DFT results

HSE run on V_O defect in the interface region of SiO2 on Si(001), depth in a-SiO2 = 5.3 Å, relative to interface 1 (remark: one site in one model; a metastable level; this method missed its lab check) finished: Et − Ev (+2/+1), Si = 0.01 eV